Computed values

| crystal | space group | system | functional | remark | result |
|---|---|---|---|---|---|
| CoPt2Ni5 | I4/mmm | uniaxial strain ε = +1.5% along [001] | PBEsol+DMFT | - | largest paramagnetic-state d-shell local moment at long times 1.573 μ_B; maximum instantaneous local moment of a d shell 1.855 μ_B |
| VCo5Al2 | R-3m | - | PBEsol+DMFT | - | largest paramagnetic-state d-shell local moment at long times 1.565 μ_B; maximum instantaneous local moment of a d shell 1.843 μ_B; m*/m_band 3.625 |
| VNbFe4 | F-43m | - | PBEsol+DMFT | - | largest paramagnetic-state d-shell local moment at long times 0.848 μ_B; maximum instantaneous local moment of a d shell 2.091 μ_B; m*/m_band 2.085 |
| RuNi5 | Cmmm | - | PBEsol+DMFT | - | largest paramagnetic-state d-shell local moment at long times 0.366 μ_B; maximum instantaneous local moment of a d shell 1.567 μ_B; m*/m_band 1.695 |
| Au7Ni2 | P-31m | - | PBEsol+DMFT | - | largest paramagnetic-state d-shell local moment at long times 0.534 μ_B; maximum instantaneous local moment of a d shell 1.017 μ_B; m*/m_band 2.676 |
| Ru2FeAl | Fm-3m | -0.8% biaxial strain in the (110) plane | PBEsol+DMFT | not the ground state | largest paramagnetic-state d-shell local moment at long times 2.493 μ_B; maximum instantaneous local moment of a d shell 2.756 μ_B |
| NiTlSe | C2/m | - | PBEsol+DMFT | - | largest paramagnetic-state d-shell local moment at long times 0.099 μ_B; maximum instantaneous local moment of a d shell 0.997 μ_B; m*/m_band 1.271 |
| FeIr2Co | Pmmn | +2% biaxial strain parallel to (001) | PBEsol+DMFT | - | largest paramagnetic-state d-shell local moment at long times 1.525 μ_B; maximum instantaneous local moment of a d shell 2.259 μ_B; m*/m_band 2.435 |